First-principles data

| Formula | Space group | Case | Theory | Remark | Result |
|---|---|---|---|---|---|
| monoclinic barium tin phosphide (Ba3SnP3) | P21/c, monoclinic | - | DFT (r2SCAN) | - | high-frequency dielectric constant ε∞ 9.24 |
| cubic yttrium manganese oxide (YMn7O12) | Im-3, cubic | (2 1 1)-oriented surface | DFT (r2SCAN) | - | surface energy per unit area 1.22 J/m^2 |
| Mg15PdSi8O32 | R-3m | - | r²SCAN0 | the magnetic order is undecided | magnetic moment 0.04 μB/atom |
| orthorhombic strontium beryllium oxide (Sr2BeO3) | Cmce, orthorhombic | - | r²SCAN+rVV10 | - | magnetic moment 0.00 μB/atom |
| monoclinic S2 Sc3 Se2 | C2/m, monoclinic | (3 1 -1)-oriented surface | r²SCAN+rVV10 | - | workfunction 3.83 eV |
| orthorhombic bismuth molybdenum oxide (Bi2MoO6) | Aea2, orthorhombic | C_i defect | r²SCAN, against HSE06's band edges | - | donor level below the CBM 0.10 eV; min(ET − EV, EC − ET) for the deepest defect level 0.95 eV |
| monoclinic aluminum tin oxide (Al2Sn2O7) | C2/c, monoclinic | - | DFT (r2SCAN) | - | enthalpy of formation -2.37 eV atom⁻¹ |
| tetragonal intermetallic ZnSnBi2 | I-42d, tetragonal | - | r²SCAN+rVV10 | with most of the surface rearranged | relative area of the {001} form in the equilibrium morphology 0.0 % |